First-principles data

At the rev-vdW-DF2//r²SCAN+rVV10 level, an inhibitor layer of butylphosphonic acid (bound by BuPO3H2 → PC4H10O3* + ½ H2) on bare Ru(0001) (1.57 nm² cell) (remark: r2SCAN+rVV10 missed its lab check on layers' densities and losses) shows a ΔE_rxn per added molecule, 3.8 → 4.4 nm⁻² of -2.03 eV, a ΔE_rxn per added molecule, 4.4 → 5.1 nm⁻² of -1.27 eV, a ΔE_rxn per added molecule, 5.1 → 5.7 nm⁻² of -0.77 eV and a ΔE_rxn per added molecule, 5.7 → 6.3 nm⁻² of 3.61 eV.
According to r²SCAN+rVV10 on rev-vdW-DF2 geometries, an ordered monolayer of the phosphonic acid C8H19O3P (R-PO(OH)2 → RPO3H* + ½ H2, R = octyl) on bare Cu(100) (remark: not checked against measurements; a small difference, which magnifies errors; at one density or more, a proton has passed between the heads, so the equation gives their average form) has a grafting energy per additional molecule between grafting densities of 4.51 and 5.26 nm⁻² (negative = favourable) of -2.2 eV.
According to optB88-vdW//r²SCAN+rVV10, an inhibitor layer of octylphosphonic acid (bound by OctPO3H2 → PC8H18O3* + ½ H2) on bare tungsten(110) (in-plane cell area 1.48 nm²) (remark: r2SCAN+rVV10 missed its lab check on layers' densities and losses; its electronic state is in doubt) has a ΔE_rxn per added molecule, 4.7 → 5.4 nm⁻² of -2.40 eV and a ΔE_rxn per added molecule, 5.4 → 6.1 nm⁻² of -0.59 eV.
At the BEEF-vdW on rev-vdW-DF2 geometries level, an ordered monolayer of the thiol C6HF5S (R-SH → RS* + H*, R = pentafluorophenyl, H* on a surface anion) on clean monoclinic HfO2(-111) (remark: not checked against measurements; a small difference, which magnifies errors) shows a grafting energy per additional molecule between grafting densities of 2.29 and 3.44 nm⁻² (negative = favourable) of 0.0 eV.